DFT results

Crystal & Functional & Remark & log10(k$_{f}$/s⁻¹) at 200 °C & log10(k$_{f}$/s⁻¹) at 300 °C & log10(k$_{f}$/s⁻¹) at 400 °C \\
\hline
surface reaction MoO(CH$_{2}$CHCHCH$_{2}$)_ads → Mo(CH$_{2}$CHCHCH$_{2}$)_ads + O_ads on single-crystal Mo(110) & harmonic transition-state theory on optB88-vdW//rev-vdW-DF2 & the same calculation in rev-vdW-DF2 missed its lab check on barriers; close to its periodic image, so may depend on the cell's size; no saddle was found on the path & 6.5 & 7.9 & 8.9 \\